We ran GAM on orthorhombic Rb4AuBr3 (Cmmm) and found that its electron effective mass is 0.58 m₀. We ran r2SCAN+SOC on trigonal Na2ThP2 (P-3m1) and found that its electron effective mass is 0.66 m₀. We ran DFT (PBEsol) on monoclinic SrCaPb2TeSe2S (Pm) and found that its electron effective mass is 0.21 m₀. When orthorhombic K2CdFCl3 (Immm) is calculated with DFT (r2SCAN), the electron effective mass is 0.48 m₀. We ran DFT (PBEsol) on Rb4Li2BiSb (Amm2) and found that its electron effective mass is 0.12 m₀. When monoclinic InGaAl4Te6 (Cm) is calculated with HSE06+D3(BJ), the electron effective mass is 0.33 m₀. We ran TASK on rhombohedral Mg2Cd2HgTe5 (R3m) and found that its electron effective mass is 0.14 m₀. We ran DFT-LDA on tetragonal SrCaGaSbO6 (I-4) and found that its electron effective mass is 0.33 m₀. When trigonal RbGeSbI6 (P312) is calculated with DFT (r2SCAN), the electron effective mass is 0.62 m₀. We ran DFT-LDA on orthorhombic K3NbO4 (Imm2) and found that its electron effective mass is 0.59 m₀. When Zn2Ge2P2SbAs (P1) is calculated with WC (remark: doubtful), the electron effective mass is 0.05 m₀. We ran DFT (r2SCAN) on monoclinic Mg2Zn2Se3Te (Cm) and found that its electron effective mass is 0.16 m₀.